Calculated properties

HSE06 gives monoclinic In2AlGaP2As2 (space group P2, No. 3) a shear modulus (Hill average) of 40.10 GPa, a Young's modulus (Hill average) of 101.1 GPa, an energy of mixing from InGaPAs and InAlPAs in the P2221 structure of 0.931 meV/atom, a Poisson's ratio (Hill average) of 0.261, a Vickers hardness (empirical estimate) of 6.056 GPa and a longitudinal speed of sound in a polycrystal of 5.175 km/s. EAM (force field) predicts that tetragonal Zr4Ti4Cu3Ag (space group I4mm, No. 107) (remark: doubtful: it relaxed to a cell whose proportions differ from the given one's by over 8%) has a shear modulus (Hill average) of 30.35 GPa, a Young's modulus (Hill average) of 83.64 GPa, a highest zone-centre vibration of the computed cell of 267.0 cm⁻¹, a Poisson's ratio (Hill average) of 0.378, a longitudinal speed of sound in a polycrystal of 4.800 km/s and a transverse speed of sound in a polycrystal of 2.125 km/s. PET-OMat-S (machine-learned potential) predicts that triclinic ZnAl2SeTe3 (space group P1, No. 1) has a shear modulus (Hill average) of 20.20 GPa, a Young's modulus (Hill average) of 49.89 GPa, a Poisson's ratio (Hill average) of 0.235, a longitudinal speed of sound in a polycrystal of 3.562 km/s, a transverse speed of sound in a polycrystal of 2.098 km/s and an elastic Debye temperature of 222.7 K. MACE-MPA-0 (machine-learned potential) predicts that tetragonal Rb2ZrCl4Br2 (space group I4/m, No. 87) has a shear modulus (Hill average) of 1.65 GPa, a Young's modulus (Hill average) of 4.33 GPa, an elastic constant C11 of 7.42 GPa, an elastic constant C12 of 1.77 GPa, an elastic constant C13 of 1.87 GPa and an elastic constant C33 of 8.72 GPa. PET-MAD-S 1.6 (machine-learned potential) gives monoclinic RbTlIn2I2Cl2 (space group P2/m, No. 10) a shear modulus (Hill average) of 5.68 GPa, a Young's modulus (Hill average) of 15.25 GPa, a highest zone-centre vibration of the computed cell of 104.4 cm⁻¹, a Poisson's ratio (Hill average) of 0.342, a longitudinal speed of sound in a polycrystal of 2.322 km/s and a transverse speed of sound in a polycrystal of 1.137 km/s. PET-OMat-S (machine-learned potential) gives monoclinic BaGe3TeSe3 (space group Cm, No. 8) a shear modulus (Hill average) of 10.44 GPa, a Young's modulus (Hill average) of 26.95 GPa, a highest zone-centre vibration of the computed cell of 217.1 cm⁻¹, a Poisson's ratio (Hill average) of 0.291, a longitudinal speed of sound in a polycrystal of 2.636 km/s and a transverse speed of sound in a polycrystal of 1.431 km/s. SevenNet-l3i5 (machine-learned potential) gives orthorhombic Sc6MnGa5 (space group Immm, No. 71) a shear modulus (Hill average) of 15.10 GPa, a Young's modulus (Hill average) of 42.25 GPa, a Poisson's ratio (Hill average) of 0.399, a longitudinal speed of sound in a polycrystal of 4.238 km/s, a transverse speed of sound in a polycrystal of 1.737 km/s and an elastic Debye temperature of 220.8 K. PBEsol gives orthorhombic InGa2AlP2As2 (space group Fmm2, No. 42) a shear modulus (Hill average) of 40.77 GPa, a Young's modulus (Hill average) of 103.1 GPa, an energy of mixing from Ga3AlP2As2 and In3AlP2As2 in the Fmm2 structure of 8.654 meV/atom, a Poisson's ratio (Hill average) of 0.264, a Vickers hardness (empirical estimate) of 6.156 GPa and a longitudinal speed of sound in a polycrystal of 5.309 km/s. PET-OMat-S (machine-learned potential) predicts that HfNi2B2 (space group I4/mmm) has a shear modulus (Hill average) of 135.2 GPa, a Young's modulus (Hill average) of 340.4 GPa, an elastic constant C11 of 361.5 GPa, an elastic constant C12 of 189.5 GPa, an elastic constant C13 of 152.4 GPa and an elastic constant C33 of 410.6 GPa. MACE-MPA-0 (machine-learned potential) predicts that In3Al4P2As5 (space group Cm) has a shear modulus (Hill average) of 29.07 GPa, a Young's modulus (Hill average) of 76.61 GPa, a Poisson's ratio (Hill average) of 0.318, a Vickers hardness (empirical estimate) of 4.389 GPa, a longitudinal speed of sound in a polycrystal of 5.076 km/s and a transverse speed of sound in a polycrystal of 2.623 km/s. PET-MAD-S 1.6+D3(BJ) (machine-learned potential) gives monoclinic Mg3ZnHgSTe4 (space group Cm, No. 8) a shear modulus (Hill average) of 13.97 GPa, a Young's modulus (Hill average) of 37.61 GPa, a highest zone-centre vibration of the computed cell of 377.1 cm⁻¹, a Poisson's ratio (Hill average) of 0.346, a longitudinal speed of sound in a polycrystal of 3.509 km/s and a transverse speed of sound in a polycrystal of 1.700 km/s. PET-OMat-S+D3(BJ) (machine-learned potential) gives tetragonal Cs2SnBr4I2 (space group I4/mmm, No. 139) a shear modulus (Hill average) of 5.74 GPa, a Young's modulus (Hill average) of 14.90 GPa, an elastic constant C11 of 20.16 GPa, an elastic constant C12 of 5.45 GPa, an elastic constant C13 of 10.60 GPa and an elastic constant C33 of 16.47 GPa.